DFT results

Si vacancy with added H near the interface of nitrided SiO2 on 4H-SiC(11-20), 4H-SiC side, 2.2 Å from interface no. 1 by HSE06 (remark: one site in one model; the defect moves or rebonds away from this site; includes a wider rearrangement of the stack; not checked against measurements) → energy to release H into an interstitial site 6.8 Å into 4H-SiC, Fermi level mid-gap in 4H-SiC 3.30 eV